ScCuSe$_{2}$ (Pnma)
functional: PBEsol
harmonic average of the effective mass of holes over crystal directions: 0.285 mₑ
Voigt–Reuss–Hill shear modulus: 34.74 GPa
modulus of elasticity (Hill average): 89.10 GPa
Poisson's ratio (Hill): 0.282
isotropic aggregate V$_{P}$: 4.544 km s⁻¹

KLiMg3O4 (Cm)
functional: r2SCAN
harmonic average of the effective mass of holes over crystal directions: 3.257 mₑ

Mg$_{4}$ZnCdO$_{6}$ (C2/m)
functional: PBEsol
remark: doubtful
harmonic average of the effective mass of holes over crystal directions: 1.432 mₑ

Au$_{4}$S$_{4}$I$_{3}$Br (P1)
functional: rVV10
remark: doubtful: it relaxed to a cell whose proportions differ from the given one's by over 8%
harmonic average of the effective mass of holes over crystal directions: 1.200 mₑ
Voigt–Reuss–Hill shear modulus: 12.27 GPa
modulus of elasticity (Hill average): 31.76 GPa
maximum zone-centre phonon frequency ω$_{max}$ of the modelled cell: 368.1 cm-1
enthalpy of mixing ΔH$_{mix}$ from the P-1 end members AuSBr and AuSI: 0.548 meV atom⁻¹
Poisson's ratio (Hill): 0.294